Calculated properties

Formula	Symmetry	Case	Functional	Density of states N(E) averaged over approximately E$_F$ ± 0.4 eV [states/eV per atom]
Pb1 Pt6 Ta1	Cmmm	Cmmm order	HSE06	0.459
Cd4 S3 Sn2 Te3	P3m1	-	TASK	0.115
Co6ZrSi4	P-6m2	-	BEEF-vdW	0.651
Ge4 Nd1 Rh6	P-6m2	at 16 GPa	PBEsol	0.377